Q: What does HSE06 hybrid DFT give for monoclinic MoVY2O6 (No. 14)?
A: The calculated band gap is 2.14 eV.

Q: What does r2SCAN meta-GGA give for LuRu2 (P63/mmc)?
A: The density is 12.29 g/cm³, the energy above competing phases is -95 meV/atom, the cohesive energy is 6.03 eV/atom and the states at Fermi level is 1.00 per eV per atom.

Q: What does the RPA on the spins' coupling (on r²SCAN+U's orbitals) give for tetragonal AlMn2AgTe4 (No. 82)?
A: The lead of parallel spins by the RPA is -30 meV per magnetic atom and the coupling across one anion by the RPA is -7.4 meV.

Task: estimate the r²SCAN+U result for SrLaFeTaO6 (Pc).
Answer: largest atomic moment 3.45 μB, magnetisation 0.00 T and lead of parallel spins over the best other order -5 meV per magnetic atom

Task: estimate the r2SCAN meta-GGA result for trigonal Nb3YC3 (No. 164).
Answer: net magnetic moment 0.00 μB per atom

Task: estimate the r2SCAN meta-GGA result for orthorhombic Sc2CaO4 (No. 62).
Answer: formation energy -3.69 eV per atom

Q: What does r2SCAN meta-GGA give for rhombohedral NiFe (No. 166)?
A: The bulk modulus is 189 GPa.

Task: estimate the r2SCAN meta-GGA result for hexagonal Na3BO3 (No. 176).
Answer: formation energy -2.11 eV per atom